Computed values

r2SCAN meta-GGA predicts that HfPtGe in P63mc has a net spin moment of 0.00 μB per atom.

r2SCAN meta-GGA gives AcPd2As2 in I4/mmm a net spin moment of 0.00 μB per atom.

HSEsol predicts that cubic NbRuAs (niobium ruthenium arsenide) in F-43m has a net spin moment of 0.00 μB per atom.

r2SCAN meta-GGA gives hexagonal La3WO6Cl3 in P63/m a net spin moment of 0.00 μB per atom.

r2SCAN meta-GGA predicts that NbRh5Se in P4/mmm has a net spin moment of 0.00 μB per atom.

r2SCAN meta-GGA gives cubic FeCo2Zn intermetallic in Fm-3m a net spin moment of 1.39 μB per atom.

r2SCAN meta-GGA predicts that hexagonal FeIr3 intermetallic in P63/mmc has a net spin moment of 0.00 μB per atom.

r2SCAN meta-GGA predicts that monoclinic ZnMoO4 (zinc molybdenum oxide) in C2/m has a net spin moment of 0.00 μB per atom.

r2SCAN meta-GGA predicts that monoclinic Ti3Ru3Pt2 intermetallic in P2/m has a net spin moment of 0.00 μB per atom.

r2SCAN meta-GGA predicts that Fe2CoNiPt2 in Fdd2 has a net spin moment of 1.60 μB per atom.

r2SCAN meta-GGA gives orthorhombic SrPdO3 (strontium palladium oxide) in Pnma a net spin moment of 0.00 μB per atom.

r2SCAN meta-GGA gives orthorhombic Cr2MnC2 (chromium manganese carbide) in Cmcm a net spin moment of 0.00 μB per atom.